First-principles data

- PNbO$_4$ in #15: HSE06 calculated smallest direct gap 3.542 eV, median energy of the optical transitions 7.884 eV